formula & space group & method & remark & Cs$_3$Ag$_3$As$_2$–Rb$_3$Ag$_3$As$_2$ mixing energy (R-3m endmembers as reference) [meV per atom] \\
\hline
Cs2RbAg3As2 & R-3m & r²SCAN+D3(BJ) & doubtful: it includes the strain energy of another functional's geometry & 25.03 \\